Calculated properties

[r²SCAN+U] monoclinic CaLaNiMoO6 in Pc: density = 5.91 g/cc, decomposition energy ΔEd (compound minus competing phases) = 20 meV/atom
[r²SCAN] cubic NbRhSn in F-43m: ΔE (PbFCl-type phase − this phase) = 237 meV/atom
[r²SCAN] cubic LiCdSb in F-43m, (110) surface plane: γ_surf = 0.43 J m-2
[r²SCAN] orthorhombic ScCoSn in Pnma, (210) surface plane: work function φ = 3.91 eV
[r²SCAN] MAX-phase V2GaN, (10-13) surface plane: γ_surf = 1.98 J m-2
[r²SCAN] rhombohedral Sc6OsO12 in R-3: net magnetic moment μ = 0.00 Bohr magnetons per atom
[r²SCAN+U] BaV3O8 in P21/m: bipolar splitting energy = 0.00 eV
[r²SCAN+rVV10] monoclinic InTeSe in P21/c: shear modulus G = 13 GPa, modulus of elasticity = 33 GPa